VNbN (space group P3m1, no. 156)
functional: GGA-PBE
mean density of states in a window of roughly ±0.2 eV centred on EF: 0.504 states/eV per atom
average Fermi velocity: 4.418 10⁵ m/s

silver(II) oxide (space group P42/mmc, no. 131)
functional: r²SCAN
mean density of states in a window of roughly ±0.2 eV centred on EF: 0.435 states/eV per atom
average Fermi velocity: 3.577 10⁵ m/s